Q: What does DFT-PBEsol give for cubic Ti3Ru in Fm-3m, cubic?
A: The mean density of states in a window of roughly ±0.2 eV centred on E_F is 1.658 states/eV per atom, the ⟨v_F⟩ is 3.058 10⁵ m/s, the spin polarisation near the Fermi level is -6.57 %, the Hill-averaged shear modulus G_H is 44.14 GPa, the aggregate Young's modulus Y (VRH) is 120.1 GPa and the c11 is 209.0 GPa.

Task: estimate the DFT-PBEsol result for a (110)-oriented surface of monoclinic Ba8AuIn2 in C2/m, monoclinic (11.2-Å-thick slab).
Answer: mean density of states in a window of roughly ±0.2 eV centred on E_F 1.197 states/eV per atom

Task: estimate the DFT-r2SCAN result for a (10-10) film of MgZrAl (≈14-Å-thick layer, indices in the ordered crystal's lattice basis) (remark: doubtful: the average over energy may be far from the value at the Fermi level itself, and can even change the other way).
Answer: mean density of states in a window of roughly ±0.2 eV centred on E_F 0.759 states/eV per atom

Task: estimate the mBEEF result for a (0001)-oriented surface of rhombohedral Y2Pt6Si in R-3m, rhombohedral (11.5-Å-thick slab).
Answer: mean density of states in a window of roughly ±0.2 eV centred on E_F 0.380 states/eV per atom

Q: What does optPBE-vdW give for the (11-20) surface of Sc4Pd2NiZn in R-3m (6.9 Å film)?
A: The mean density of states in a window of roughly ±0.2 eV centred on E_F is 0.856 states/eV per atom.

Task: estimate the DFT-PBEsol result for a (100)-oriented surface of tetragonal ordered W0.75Mo0.25 in I4/mmm, tetragonal (11.1-Å-thick slab).
Answer: mean density of states in a window of roughly ±0.2 eV centred on E_F 0.741 states/eV per atom

Q: What does WC give for a (100)-oriented surface of tetragonal CoGa2 in I4/mmm, tetragonal (7.9-Å-thick slab)?
A: The mean density of states in a window of roughly ±0.2 eV centred on E_F is 0.684 states/eV per atom.

Task: estimate the DFT-HSE06 result for tetragonal Ir5CuAl4 in P4/mmm, tetragonal.
Answer: mean density of states in a window of roughly ±0.2 eV centred on E_F 0.172 states/eV per atom

Task: estimate the HSE06+D3(BJ) result for orthorhombic ordered CrTeBr0.5I0.5 in Pmm2, orthorhombic.
Answer: mean density of states in a window of roughly ±0.2 eV centred on E_F 0.101 states/eV per atom, spin polarisation near the Fermi level 70.57 % and highest spin moment of any atom 3.325 μ_B

Task: estimate the DFT-HSE06 result for a (10-10)-oriented surface of rhombohedral Sc3Rh4Zn in R-3m, rhombohedral (5.1-Å-thick slab).
Answer: mean density of states in a window of roughly ±0.2 eV centred on E_F 0.410 states/eV per atom

Task: estimate the DFT-PBEsol result for the (010) surface of TiCu3O4 in Cm (4.4 Å film).
Answer: mean density of states in a window of roughly ±0.2 eV centred on E_F 0.653 states/eV per atom

Q: What does HISS give for a (100)-oriented surface of tetragonal Pt4In in I4/m, tetragonal (6.3-Å-thick slab) (remark: doubtful)?
A: The mean density of states in a window of roughly ±0.2 eV centred on E_F is 0.554 states/eV per atom.

Task: estimate the DFT-HSE06 result for a (0001)-oriented surface of rhombohedral Mg4Cu2Zn in R-3m, rhombohedral (14.1-Å-thick slab).
Answer: mean density of states in a window of roughly ±0.2 eV centred on E_F 0.317 states/eV per atom

Task: estimate the SOGGA result for Ta3V2C5 in C2/m.
Answer: mean density of states in a window of roughly ±0.2 eV centred on E_F 0.338 states/eV per atom

Task: estimate the rVV10 result for trigonal Ag2RhBr6 in P-31m, trigonal.
Answer: mean density of states in a window of roughly ±0.2 eV centred on E_F 0.928 states/eV per atom, c11 47.39 GPa, c12 28.77 GPa, c13 14.79 GPa, c33 29.90 GPa and c44 -0.12 GPa

Q: What does DFT-r2SCAN give for a (110) film of IrPtGe4 (about 8 Å thick, with Co for the outermost Ir)?
A: The mean density of states in a window of roughly ±0.2 eV centred on E_F is 0.555 states/eV per atom.